At the LDA level, neutral Ti on the Ge site (TiGe) in TiGeO4 in #65 (24 atoms per supercell, pure elements as reference) (remark: doubtful: it includes the strain energy of another functional's geometry) shows a defect formation energy of -4.11 eV. According to PBEsol, neutral Cu on the Sn site (CuSn) in Pd2CuSn in #123 (32 atoms per supercell, pure elements as reference) has a defect formation energy of 0.64 eV. According to PBEsol, a neutral missing Pt atom (VPt) (12-fold site) in Pt5AlSi in #123 (28 atoms per supercell, pure elements as reference) (remark: doubtful) has a defect formation energy of 1.29 eV. At the LDA level, neutral interstitial N (N_{i}) in La3In3Ga in #2 (28 atoms per supercell, pure elements as reference) (remark: doubtful: it includes the strain energy of another functional's geometry) shows a defect formation energy of -2.19 eV. At the r²SCAN+D3(BJ) level, a neutral missing Se atom (VSe) (site 3 of 3) in In4Ga2Te3Se3 in #156 (36 atoms per supercell, pure elements as reference) shows a defect formation energy of 2.88 eV. At the PBEsol level, a neutral missing O atom (VO) (site 5 of 5) in MgCdZn3O5 in #8 (30 atoms per supercell, pure elements as reference) shows a defect formation energy of 3.08 eV. According to r2SCAN, neutral Ru on the Pt site (RuPt) (site 1 of 2) in Mo3RuIrPt in #38 (36 atoms per supercell, pure elements as reference) has a defect formation energy of 0.39 eV. According to HSE06, neutral interstitial H (H_{i}) in InGa3P2As2 in #115 (32 atoms per supercell, pure elements as reference) (remark: doubtful: it includes the strain energy of another functional's geometry) has a defect formation energy of 2.04 eV. At the r2SCAN level, a neutral Pt vacancy (next to 4 Pt and 8 V) in V3Pt4Ni in Pmmm (32-atom cell, from the pure elements) shows a defect formation energy of 2.97 eV. At the AM05 level, a neutral missing Ge atom (VGe) (site 6 of 8) in Sn5Ge8Si in #8 (42 atoms per supercell, pure elements as reference) (remark: doubtful: it includes the strain energy of another functional's geometry) shows a defect formation energy of 1.06 eV. At the r²SCAN+D3(BJ)+SOC level, a neutral missing Sn atom (VSn) in SnZnSe2 in #186 (32 atoms per supercell, pure elements as reference) (remark: doubtful: it includes the strain energy of another functional's geometry) shows a defect formation energy of 1.91 eV. At the PBEsol level, a neutral missing Al atom (VAl) (site 2 of 6) in Ti4NiAgAl6 in #44 (24 atoms per supercell, pure elements as reference) shows a defect formation energy of 2.23 eV. At the r2SCAN level, a neutral missing O atom (VO) (site 2 of 4) in CaNbSi2O7 in #5 (33 atoms per supercell, pure elements as reference) shows a defect formation energy of 5.52 eV. At the r2SCAN level, the neutral vacancy (VBi) in bismuth in #194 (32 atoms per supercell, pure elements as reference) shows a defect formation energy of 1.40 eV. As measured, Bi (rhombohedral, R-3m) has a vacancy formation energy of 0.35 eV. At the HSE06 level, neutral W on the vanadium site (W_{V}) (site 2 of 6) in ordered V7W0.5Mo0.5 in #65 (32 atoms per supercell, pure elements as reference) (remark: doubtful: it includes the strain energy of another functional's geometry) shows a defect formation energy of -0.10 eV. According to mBEEF, a neutral Ti vacancy (site 3 of 3) in TaTi5C4Si2 in P-3m1 (48-atom cell, from the pure elements) (remark: doubtful: it includes the strain energy of another functional's geometry) has a defect formation energy of 7.68 eV.